Simulation summary

crystal; space group; theory; result
Pd5Pt5Au2; P-1, No. 2; r²SCAN; "first-neighbor distance r(Pt–Pt) 2.76 Å; first-neighbor distance r(Pd–Pd) 2.77 Å; Pd–Pt nearest-neighbor distance 2.77 Å; Pd–Au nearest-neighbor distance 2.78 Å"
Sr3In2Cl8; C2/m, No. 12; r2SCAN+rVV10; "Sr–Cl nearest-neighbor distance 2.85 Å; In–Cl nearest-neighbor distance 3.07 Å"
NiSc7I12; R-3, No. 148; r2SCAN+rVV10; "Ni–Sc nearest-neighbor distance 2.46 Å; Sc–I nearest-neighbor distance 2.93 Å"
YPtBi; F-43m, No. 216; r2SCAN+rVV10; "Pt–Bi nearest-neighbor distance 2.89 Å; Y–Pt nearest-neighbor distance 2.89 Å"
Zr3Br2Cl4; P3m1, No. 156; r2SCAN+rVV10; "Zr–Cl nearest-neighbor distance 2.61 Å; Zr–Br nearest-neighbor distance 2.73 Å"
WMnPd6; P4/mmm, No. 123; r²SCAN; "first-neighbor distance r(Pd–Pd) 2.72 Å; W–Pd nearest-neighbor distance 2.72 Å; Mn–Pd nearest-neighbor distance 2.76 Å"
Li2AgIn; F-43m, No. 216; r²SCAN; "Li–Ag nearest-neighbor distance 2.83 Å; Li–In nearest-neighbor distance 2.83 Å; first-neighbor distance r(Li–Li) 2.83 Å"
Ca3IrN3; P63/m, No. 176; r²SCAN; "Ir–N nearest-neighbor distance 1.90 Å; Ca–N nearest-neighbor distance 2.43 Å"
pyrite-type PdS2; Pa-3, No. 205; r²SCAN; "first-neighbor distance r(S–S) 2.02 Å; Pd–S nearest-neighbor distance 2.52 Å"
TaRhAu; Imm2, No. 44; r²SCAN; "Ta–Rh nearest-neighbor distance 2.70 Å; Rh–Au nearest-neighbor distance 2.77 Å"
Na2PbHf2Te6; C2/m, No. 12; r2SCAN+rVV10; "Hf–Te nearest-neighbor distance 2.90 Å; Na–Te nearest-neighbor distance 3.16 Å; Pb–Te nearest-neighbor distance 3.18 Å"
La2AuGa3; Pmm2; r²SCAN; "first-neighbor distance r(Ga–Ga) 2.50 Å; Au–Ga nearest-neighbor distance 2.56 Å; La–Ga nearest-neighbor distance 3.31 Å; La–Au nearest-neighbor distance 3.33 Å"
Cr3SBr7; P3m1, No. 156; r2SCAN+U+rVV10; "Cr–S nearest-neighbor distance 2.36 Å; Cr–Br nearest-neighbor distance 2.51 Å"
Ca6Mg2N; Fm-3m, No. 225; r²SCAN; "Ca–N nearest-neighbor distance 2.43 Å; Ca–Mg nearest-neighbor distance 3.65 Å"
La3Pt4Al2; C2/m; r²SCAN; "Pt–Al nearest-neighbor distance 2.52 Å; La–Pt nearest-neighbor distance 2.97 Å"
Sc3CuZn2; Cmmm, No. 65; r²SCAN; "Sc–Cu nearest-neighbor distance 2.80 Å; Sc–Zn nearest-neighbor distance 2.86 Å"